When a two-dimensional structure of MnS$_{2}$ (R$\bar{3}$m) (1 layer) is calculated with HSE06 (remark: doubtful), the electron affinity is 5.4 eV.

We ran optPBE-vdW on BaYb$_{2}$NiO$_{5}$(100) (Immm) (3.7 Å film) (remark: 4f levels left out) and found that its electron affinity is 3.0 eV.

When Cs$_{2}$IrFCl$_{5}$(100) (I4mm) (7.1 Å film) is calculated with HSE06, the electron affinity is 5.4 eV.

When the (110) surface of Cs2CrF6 (Fm-3m) (6.3 Å film) is calculated with r2SCAN, the electron affinity is 5.6 eV.

When In$_{2}$GeS(110) (I$\bar{4}$2d) (4.2 Å film) is calculated with r2SCAN, the electron affinity is 3.6 eV.

When a (10-10) film of Cs2CaCdI6 (about 7 Å thick, with Cl for the outermost I) is calculated with r2SCAN, the electron affinity is 2.2 eV.

We ran r2SCAN on SnGe$_{4}$Si(100) (I$\bar{4}$m2) (8.2 Å film, hydrogen-capped) and found that its electron affinity is 3.4 eV.

We ran HISS on a two-dimensional structure of WO$_{2}$F$_{2}$ and found that its electron affinity is 9.0 eV.

When InGa$_{2}$P$_{3}$(100) (C2) (11.8 Å film) is calculated with WC, the electron affinity is 3.9 eV.

When a (112̄0)-oriented surface of CaHgI₂ (R3̄m) (thickness t = 19.7 Å) is calculated with HSE06, the electron affinity is 2.1 eV.

When LiTlHgTe$_{2}$(001) (C2/m) (9.1 Å film) is calculated with r2SCAN, the electron affinity is 3.5 eV.

We ran BEEF-vdW on a sheet of Hf5Se6Te4 and found that its electron affinity is 5.0 eV.